First-principles data

| formula | space group | system | theory | result |
|---|---|---|---|---|
| rhombohedral Sc2Ru3Co | R-3m | Fe-on-Co substitution, on 1 of 4 sublattice sites | DFT-PBEsol | density of electronic states g(E) within roughly 0.4 eV on either side of the Fermi level 1.045 states/eV per atom; spin polarization ratio near the Fermi energy -16.15 %; net spin magnetic moment per cell 3.218 μB; highest spin magnetic moment among all atomic sites 1.951 μB |
| D019 WIr3 | - | Sb-on-W substitution, 25% Sb substitution | DFT (r2SCAN) | density of electronic states g(E) within roughly 0.4 eV on either side of the Fermi level 0.523 states/eV per atom |
| monoclinic Sr2LaCu9 | C2/m | neutral Cu vacancy (site 1 of 3), 36-atom supercell | hybrid DFT (HSE06) | density of electronic states g(E) within roughly 0.4 eV on either side of the Fermi level 0.428 states/eV per atom |
| PdNiGe | P4/nmm | Mg substituting for Pd, 1 in 8 | DFT (r2SCAN) | density of electronic states g(E) within roughly 0.4 eV on either side of the Fermi level 0.371 states/eV per atom |